Calculated properties

crystal & system & method & remark & initial-state indium 1s core-electron binding energy minus its mean value in the film without defects [eV] & initial-state chemical shift of the In 1s XPS binding energy from the same atom's defect-free value [eV] \\
\hline
amorphous In-Ga-Zn-O (In:Ga:Zn = 10:1:1) & In atom (with a share of the trapped electrons; neighbours O at 2.07, 2.14, 2.15 and 2.15 Å; nearest metal In at 2.95 Å; 4.33 Å from the defect) at interstitial H (charge -1; as a hydroxyl; nearest metals In at 2.4 Å, In at 2.5 Å, In at 2.7 Å, In at 2.9 Å and Ga at 3.2 Å) & r²SCAN & not checked against measurements; a learned potential made the glass; it may ionize in a larger cell; metals trap two of the electrons, and in HSE06 such forms are almost never as stable as charge +1; includes a lasting rearrangement of the glass; without the cell's charged background, about 0.2 eV higher per unit of positive charge; with the core hole its sign may differ & 0.45 & 0.48 \\
amorphous In-Ga-O with In:Ga = 1:1 & In atom (bonded to 5 O; 3.81 Å from the defect) at interstitial H (charge -1; as a hydroxyl; nearest metals In at 2.4 Å, Ga at 2.4 Å, Ga at 2.5 Å, Ga at 2.8 Å and Ga at 3.1 Å) & r²SCAN & not checked against measurements; a learned potential made the glass; it may ionize in a larger cell; metals trap two of the electrons, and in HSE06 such forms are almost never as stable as charge +1; without the cell's charged background, about 0.2 eV higher per unit of positive charge; with the core hole its sign may differ & 0.10 & 0.21 \\
amorphous InGaZnO$_4$ generated with a cooling rate of 3 K/ps & In atom (bonded to 5 O; 3.78 Å from the defect) at an O vacancy with one H 2.4 Å away (charge -1; as H on metal; the missing O was bonded to 2 Ga and 1 Zn; the metals nearest to the vacant site are Zn at 1.4 Å, Ga at 1.4 Å, Ga at 2.0 Å, Zn at 3.4 Å and Zn at 3.7 Å) & r²SCAN & not checked against measurements; a learned potential made the glass; it may ionize in a larger cell; metals trap two of the electrons, and in HSE06 such forms are almost never as stable as charge +1; without the cell's charged background, about 0.2 eV higher per unit of positive charge; with the core hole its sign may differ & -0.02 & 0.10 \\
amorphous In-Zn-O with In:Zn = 5:1 & In atom (bonded to 5 O; 3.40 Å from the defect) at an O vacancy holding two H (charge 0; as two H on metals; the missing O was bonded to 2 In and 1 Zn; nearest metals Zn at 1.9 Å, In at 2.2 Å, In at 2.4 Å, Zn at 3.2 Å and In at 3.4 Å) & r²SCAN & not checked against measurements; a learned potential made the glass; the structure isn't a minimum in HSE06; with the core hole its sign may differ & 0.27 & -0.04 \\